First-principles data

MgGeAs2 [I-42d], (110) surface by PBEsol -> surface energy σ 0.65 J m⁻²
Lu₂Te₅O₁₃(001) surface [P1̄] by r²SCAN+D4 -> ionisation energy 5.76 eV
Zn₂Zr₃O₈ [P6₃mc] by r2SCAN -> density 5.42 g/cm^3, E_compound − E_competing phases 169 meV/atom, cohesion energy 6.21 eV/atom
SrLa₂Cu₆ [P6/mmm] by r2SCAN -> compression modulus 62 GPa
LaPdSn [P6₃/mmc], V_Pd (q = 0) defect, palladium chemical potential at its upper limit by r2SCAN -> E_f 1.58 eV
BaCaNi [P21/m] by r²SCAN+rVV10 -> density 3.79 g/cm^3, E_compound − E_competing phases 67 meV/atom, cohesion energy 3.11 eV/atom, electronic DOS g(E_F) 0.57 per eV per atom
PtSi₁₅C₁₆ [Cm] by HSE06 -> theoretical band gap E_g 0.91 eV
SmMnSi [P4/nmm] by r2SCAN -> compression modulus 81 GPa
CaLaNiFeO₆ [Pc] by r2SCAN -> enthalpy of formation -2.39 eV/atom
ScCu [Pnma] by r2SCAN -> magnetic moment per atom 0.00 μ_B/atom
W₃Al [Pm3̄n] by r2SCAN -> V/N 15.3 Å³/atom
Fe₃Ga₃Si₂ [P1̄] by r2SCAN -> theoretical band gap E_g 0.00 eV
Bi₄MgO₉ [P2/c] by HSE06 -> theoretical direct gap E_g^dir 2.56 eV, theoretical band gap including spin-orbit coupling 2.39 eV
Sc2CoGa8 [P4/mmm] by r2SCAN -> V/N 16.2 Å³/atom
Ho₆HfTa₅N₁₂ [P6̄2m], V_N (q = 0) defect by r2SCAN (remark: 4f moments left out) -> vacancy-induced change in total magnetic moment 0.00 μB
GST-415 (Ge₄SbTe₅) [Immm] by r²SCAN+rVV10 -> V/N 27.0 Å³/atom